First-principles data

Task: estimate the r2SCAN+rVV10 result for Ca2Sb2Zn (Ibam, orthorhombic) (at T = 600 K).
Answer: median free path (heat carriers) 19 nm, median speed (heat carriers) 2.1 km/s and median lifetime (heat carriers) 9.3 ps

Task: estimate the r2SCAN+rVV10 result for Cr4Se8Sr (R-3m, rhombohedral).
Answer: mean on site force constant (Sr) 62 N/m, mean on site force constant (Cr) 133 N/m and mean on site force constant (Se) 111 N/m

Task: estimate the r2SCAN+SOC result for positive charge carriers (holes) in SbSeTe (C2/m, monoclinic) (remark: The undoped crystal's own electrons and holes change the coefficient by 10 μV/K or more up to 10¹⁹ per cm³ at 300 K, up to 10²⁰ at 600 K and up to 10²⁰ at 900 K, and the second set's often at heavier doping and lower temperature too. Those values, of which some even have their sign reversed, hang on the overlap, and on giving electrons and holes the same relaxation time. r2SCAN can close a real gap. HSE06 gives these bands a gap of 0.21 eV).
Answer: Seebeck coefficient at 600 K (doping 1e+18 per cm³) 8 μV/K, Seebeck coefficient at 600 K (doping 1e+19 per cm³) 32 μV/K, Seebeck coefficient at 600 K (doping 1e+20 per cm³) 173 μV/K and Seebeck coefficient at 600 K (doping 1e+21 per cm³) 113 μV/K

Task: estimate the r2SCAN+SOC result for Sr2RhTaO6 (I4/m) (remark: The undoped crystal's own electrons and holes change the coefficient by 10 μV/K or more up to 10¹⁸ per cm³ at 900 K, and the second set's often at heavier doping and lower temperature too. Those values hang on the gap, and on giving electrons and holes the same relaxation time. r2SCAN usually makes a gap too narrow. HSE06 gives these bands a gap of 2.99 eV).
Answer: undoped Seebeck coefficient (a, 900 K) -730 μV/K and undoped Seebeck coefficient (c, 900 K) -160 μV/K